DFT results

| Crystal | Symmetry | Case | experiment | Theory | Remark | Formation energy per atom [eV per atom] |
|---|---|---|---|---|---|---|
| Ga₂NAs | Pmc2₁, No. 26 | - | - | PET-OMat-S (machine-learned potential) | - | -0.21 |
| SnGe₅Si₁₀ | P1, No. 1 | - | - | PET-OMAD-S (machine-learned potential) | - | 0.04 |
| Ag4Br3Cl | Pm-3m | - | - | PBE | - | -0.40 |
| ThAg₂ | P6/mmm, No. 191 | - | - | PET-OMat-S (machine-learned potential) | - | -0.18 |
| NaLi₃PbO₄ | P1̄, No. 2 | - | - | PBEsol | - | -1.56 |
| Sc3AlO6 | R3 | - | - | MACE-MPA-0 (machine-learned potential) | - | -3.51 |
| TiSnS4 | Imma | - | - | MACE-MPA-0+D3(BJ) (machine-learned potential) | - | -0.93 |
| NbWMo₂Te₈ | P6̄m2, No. 187 | - | - | PET-MAD-S 1.6 (machine-learned potential) | doubtful: it includes the strain energy of another functional's geometry | -0.30 |
| Mo₃Se₂S₄ | P1, No. 1 | - | - | LDA | - | -0.97 |
| ZrTiSi4 | Amm2 | - | - | PET-OMat-S (machine-learned potential) | - | -0.59 |
| Hf₂ZrTiS₈ | P2/m, No. 10 | - | - | MACE-MPA-0 (machine-learned potential) | doubtful: it includes the strain energy of another functional's geometry | -1.46 |
| Rb₃CuO₂ | P2₁/c, No. 14 | - | - | PBEsol | - | -1.06 |
| sodium germanate | Cmc2₁, No. 36 | - | - | PBE | - | -1.77 |
| InGaN₂ | Pmc2₁, No. 26 | - | - | PBE | doubtful: it includes the strain energy of another functional's geometry | -0.16 |
| MgZn₃Si₄N₈ | P1, No. 1 | - | - | optB88-vdW | doubtful: it includes the strain energy of another functional's geometry | -1.06 |
| LiNbO3-type zinc metastannate | - | - | - | PBEsol | - | -1.63 |
| wolframite-type scandium tantalate | P2/c, No. 13 | - | - | r2SCAN+D3(BJ) | - | -3.51 |
| HfSnSi₂O₈ | P1, No. 1 | - | - | MACE-MPA-0 (machine-learned potential) | - | -2.67 |
| Ca₃CTe | Pm3̄m, No. 221 | - | - | revTPSS | doubtful: it includes the strain energy of another functional's geometry | -0.64 |
| Mg2ZnAl2Si3N8 | Pm | - | - | PBE+D3 | doubtful: it includes the strain energy of another functional's geometry | -1.04 |
| Co3Ni3Sn4Te2S2 | Cm | - | - | SevenNet-l3i5 (machine-learned potential) | doubtful: it relaxed to a cell whose proportions differ from the given one's by over 8% | -0.26 |
| Hf₃Zr₃N₄ | Cm, No. 8 | - | - | PET-OMat-S (machine-learned potential) | - | -1.43 |
| BiSb₃Te₆ | Pm, No. 6 | 2D sheet, layer number N = 1 | - | LAK | doubtful: it includes the strain energy of another functional's geometry | -0.02 |
| Th₂Se₃S₃ | Pm, No. 6 | - | - | r2SCAN+D3(BJ) | - | -1.70 |
| AlB2-type zirconium diboride | - | - | formation enthalpy = -308.78 kJ/mol | r²SCAN | - | -1.07 |
| Nb2W2MoS10 | Cm | - | - | rVV10 | - | -1.02 |
| Cd₄HgSTe₄ | Imm2, No. 44 | - | - | LDA | - | -0.35 |
| PdPtSTe | R3m, No. 160 | - | - | r²SCAN | doubtful: it includes the strain energy of another functional's geometry | -0.28 |
| Ta₃NbO₁₀ | Pm, No. 6 | - | - | PBE | - | -2.77 |
| In2GaP3 | Cmc21 | - | - | PBE | - | -0.28 |
| C2Si3 | Cm | - | - | AM05 | doubtful: it includes the strain energy of another functional's geometry | 0.44 |
| Mo₃SSe₄Te | Cm, No. 8 | - | - | PBE+D3(BJ) | - | -0.66 |